## clean Si(001)-2×1, with its top layer of P, neutral Sn atom on Si's site, simulation box cross-sectional area: 2.36 nm2
RPBE//r2SCAN+rVV10 results
remark: r2SCAN+rVV10 missed its lab check
segregation energy from the ninth atomic layer to the second atomic layer (negative if favourable): -0.57 eV
segregation energy from the ninth atomic layer to the third atomic layer (between the dimer rows) (negative if favourable): -0.48 eV
segregation energy from the ninth atomic layer to the fourth atomic layer (between the dimer rows) (negative if favourable): -0.33 eV
segregation energy from the ninth atomic layer to the fourth atomic layer (under a dimer row) (negative if favourable): 0.26 eV
segregation energy from the ninth atomic layer to the sixth atomic layer (negative if favourable): -0.02 eV

## clean Si(001)-2×1 terminated by a monolayer of As, neutral P atom on Si's site, slab model with a 2.36 nm² lateral cell
rev-vdW-DF2//r2SCAN+rVV10 results
remark: r2SCAN+rVV10 missed its lab check
energy change on moving the atom from the ninth to the second layer: 0.32 eV
ΔE(9→3) between dimer rows, negative when favorable: 0.27 eV
segregation energy to the 3rd atomic layer from the 9th, under a dimer row (negative = energetically favored): -0.15 eV
ΔE(9→4) between dimer rows, negative when favorable: 0.18 eV
layer-9-to-layer-4 segregation energy, beneath-dimer-row position, negative values favour segregation: -0.07 eV
E_seg, 9th → 6th layer (negative if favorable): 0.01 eV

## H-covered diamond(001)-2×1, neutral P atom on C's site, slab model with a 1.01 nm² lateral cell
HSE06-D3(BJ)//r2SCAN+rVV10 results
remark: r2SCAN+rVV10 missed its lab check; a carrier lies partly on the slab's underside; its electronic state is in doubt
energy change on moving the atom from the ninth to the second layer: -2.16 eV
ΔE(9→3) between dimer rows, negative when favorable: -1.53 eV
segregation energy to the 3rd atomic layer from the 9th, under a dimer row (negative = energetically favored): 0.30 eV
ΔE(9→4) between dimer rows, negative when favorable: -0.86 eV
layer-9-to-layer-4 segregation energy, beneath-dimer-row position, negative values favour segregation: 0.49 eV
E_seg, 9th → 6th layer (negative if favorable): -0.03 eV

## Si(001) surface with a 2×1 surface unit cell and Cl termination, neutral S atom on Si's site, slab model with a 2.36 nm² lateral cell
RPBE//r2SCAN+rVV10 results
remark: r2SCAN+rVV10 missed its lab check; the dopant has lost some of that site's bonds
energy change on moving the atom from the ninth to the second layer: -0.18 eV

## clean Si(001)-2×1 terminated by a monolayer of P, neutral Ge atom on Si's site, slab model with a 2.36 nm² lateral cell
HSE06-D3(BJ)//r2SCAN+rVV10 results
remark: r2SCAN+rVV10 missed its lab check
energy change on moving the atom from the ninth to the second layer: 0.02 eV
ΔE(9→3) between dimer rows, negative when favorable: -0.08 eV
segregation energy to the 3rd atomic layer from the 9th, under a dimer row (negative = energetically favored): 0.09 eV
ΔE(9→4) between dimer rows, negative when favorable: -0.06 eV
layer-9-to-layer-4 segregation energy, beneath-dimer-row position, negative values favour segregation: 0.06 eV
E_seg, 9th → 6th layer (negative if favorable): 0.00 eV

## clean Si(001)-2×1, with its top layer of Sb, neutral Sn atom on Si's site, 2.36 nm² cell
HSE06-D3(BJ)//r2SCAN+rVV10 results
remark: r2SCAN+rVV10 missed its lab check
energy change on moving the atom from the ninth to the second layer: -0.33 eV
ΔE(9→3) between dimer rows, negative when favorable: -0.30 eV
ΔE(9→4) between dimer rows, negative when favorable: -0.21 eV
layer-9-to-layer-4 segregation energy, beneath-dimer-row position, negative values favour segregation: 0.13 eV
E_seg, 9th → 6th layer (negative if favorable): -0.01 eV